Computed values

Q: What does PBE give for Zr8CaBa7O24 (Pm-3m, cubic)?
A: The volume per atom is 15.0 Å³ per atom.

Task: estimate the optB88-vdW result for ordered In0.5Ga0.5Se (P-3m1, trigonal).
Answer: E_form -0.53 eV atom⁻¹

Q: What does MACE-MPA-0 (machine-learned potential) give for WAl4C5 (R-3m, rhombohedral)?
A: The softest optical mode frequency at q = 0 (negative if unstable) is -75.75 1/cm.

Q: What does PBEsol give for α-Ti (P63/mmc) (remark: without LO-TO splitting)?
A: The ω_max(Γ) is 194 1/cm.

Task: estimate the PBEsol result for Ti2SrBaO6 (Pmm2, orthorhombic).
Answer: E_form -3.21 eV atom⁻¹

Q: What does RPBE give for an atomically thin sheet of ordered FeSe0.5Te0.5?
A: The max. atomic spin moment ms is 1.789 Bohr magnetons.

Task: estimate the LDA result for a sheet of SnS (+3% biaxial strain in its plane).
Answer: E_strain 11.77 meV atom⁻¹ and avg. in-plane σ2D (tension > 0) 1.505 N/m

Q: What does PBEsol give for SnAgCa2 (Amm2, orthorhombic) ((100)-plane biaxial strain: -1.2%)?
A: The E_strain is 2.202 meV atom⁻¹ and the mean in-plane stress (negative in compression) is -0.889 GPa.

Q: What does PBE give for an atomically thin sheet of Pb3SO6?
A: The IP is 5.92 eV.

Task: estimate the r2SCAN+D3(BJ) result for vacancy-ordered double perovskite SnCs2Cl6 (+2.4% [001] uniaxial strain).
Answer: calculated lowest direct bandgap 3.082 eV
When unstrained SnCs2Cl6 (vacancy-ordered double perovskite, Fm-3m) is measured, the band gap is 3.9 eV.

Task: estimate the PBEsol result for AlGa2As3 (P3m1, trigonal) ((0001)-plane biaxial strain: -1.2%).
Answer: a-axis lattice constant 3.948 angstrom, length of lattice vector c 19.85 angstrom, ρ 4.848 g cm⁻³, mean nearest-neighbor separation 2.433 angstrom, shortest As–neighbor distance in the first coordination shell 2.431 angstrom and longest As bond length in the first coordination shell 2.467 angstrom

Task: estimate the MEAM (force field) result for Co3Mn (Pm-3m).
Answer: volume per atom 11.2 Å³ per atom